[r2SCAN+rVV10] a-SiO_x with x = 1.75 (simulation cell: Si40O70), reaction Si-Si + HBr → Si-Br + H-Si of one molecule with one Si-Si bond, at one 2.37 Å bond picked for a low transition state, with the attacked Si bonded to 3 O and 1 Si, and the leaving Si to 3 O and 1 Si at angles of 107°, 110° and 112° to the bond, with the molecule beside it, before it reacts (remark: the glass is a bond-switching model): interatomic distance between the attacked and leaving silicon atoms = 2.37 Å, Si–Br distance (attacked atom to the molecule's Br) = 3.57 Å, interatomic distance between the reacting molecule's Br and the migrating H = 1.45 Å, leaving Si–transferred H separation = 5.12 Å
[r2SCAN+rVV10] silicon-rich a-SiN:H ([H] = 13 at.%, cell composition Si52N56H16), reaction Si-Si + H2 → Si-H + H-Si of one molecule with one Si-Si bond, at one 2.6 Å bond picked for a low transition state, with the attacked Si bonded to 2 N and 2 Si, and the leaving Si to 1 N and 3 Si at angles of 109°, 112° and 126° to the bond, with the molecule beside it, before it reacts (remark: the glass is a bond-switching model): interatomic distance between the attacked and leaving silicon atoms = 2.60 Å, r(Si_attacked–H_mol) for the molecule's attacking atom = 3.52 Å, H–H separation between the attacking and transferring atoms of the molecule = 0.75 Å, leaving Si–transferred H separation = 4.04 Å